Calculated properties

O vacancy decorated with 2 H atoms near the amorphous ZrO2/amorphous SiO2 interface, z = 0.3 Å into amorphous ZrO2, with z = 0 at interface 1
functional: DFT (r2SCAN)
remark: one site in one model; a lower structure may be missing; not checked against measurements
defect passivation energy, H2 molecule reference, mid-gap Fermi level of amorphous ZrO2 (negative = energy released): -0.32 eV

C dangling bond (backed by three Si) with added H near the interface of nitrided SiO2 on 4H-SiC(11-20), d = 0.8 Å into 4H-SiC from interface 1
functional: hybrid DFT (HSE06)
remark: one site in one model; a lower structure may be missing; this method missed its lab check
passivation reaction energy Er w.r.t. H2 molecules, with the Fermi energy at the centre of the 4H-SiC band gap (negative values exothermic): -2.23 eV

an O vacancy with added H near the interface of Al2O3 on As-terminated In0.5Ga0.5As(001), 1.8 Å into the amorphous Al2O3 from interface 1, the upper As-terminated (001) face of In0.5Ga0.5As against Al2O3
functional: HISS
remark: one site in one model; not checked against measurements
passivation energy referenced to molecular H2 (negative = exothermic, EF at mid-gap of In0.5Ga0.5As): -0.58 eV

an O vacancy with added H near the interface of amorphous HfO2 on monolayer WS2, 1.1 Å into the amorphous HfO2 from interface 1
functional: r2SCAN+rVV10
remark: one site in one model; the defect moves or rebonds away from this site; a lower structure may be missing; the passivant doesn't stay bonded at the defect; includes a wider rearrangement of the stack; not checked against measurements
E_pass with H2 molecules, EF at midgap of monolayer WS2, negative means exothermic: -0.69 eV